First-principles data

Calculations on the (130) LiPbCl$_{3}$ surface [Cmcm] with r2SCAN+rVV10 yield a surface energy γ of 0.30 J/m^2.
With r2SCAN+D4, we obtain for the (010) surface of C18S2F10 [P-1] a surface energy γ of 0.13 J/m^2.
Calculations on the (40$\bar{3}$) SrMg$_{3}$GeN$_{4}$ surface [Cm] with DFT-r2SCAN (remark: may be polar) yield a surface energy γ of 1.43 J/m^2.
With DFT-r2SCAN, we obtain for the (102) surface of YAsTe [Pnma] (remark: may be polar) a surface energy γ of 0.70 J/m^2.
Calculations on the (101) surface of Co3Ga2Sb2 [Immm] with DFT-r2SCAN yield a surface energy γ of 0.33 J/m^2.
Calculations on the (10-1) surface of P4O7Se [P-1] with r2SCAN+D4 yield a surface energy γ of 0.12 J/m^2.
With DFT-r2SCAN, we obtain for the (01$\bar{1}$2) CaNi$_{4}$O$_{8}$ surface [R$\bar{3}$m] a surface energy γ of 0.94 J/m^2.
With DFT-r2SCAN, we obtain for the (100) surface of Li2MgHfO4 [I-4m2] a surface energy γ of 1.09 J/m^2.